| Formula | Symmetry | System | Theory | Result |
|---|---|---|---|---|
| CdTiO3 | I4/mcm | - | DFT (r2SCAN) | electron band mass 0.34 m0 |
| HgSn4S2Te3 | I4/mmm | - | DFT (r2SCAN) | ρ_calc 6.373 g/cm3; avg. NN distance rNN 2.865 Å; cell parameter a 4.269 Å; length of lattice vector c 32.08 Å; average distance from the Hg site to its 6 nearest neighbors 3.143 Å |
| ZrSiS4 | No. 141 | at 4 GPa | GW (G₀W₀@PBE) | calculated band gap Eg 2.63 eV |
| Na2SrSnSe4 | No. 121 | - | DFT-PBEsol | minimum optical phonon frequency ω_min at the Γ point (imaginary modes negative) -28.68 cm⁻¹ |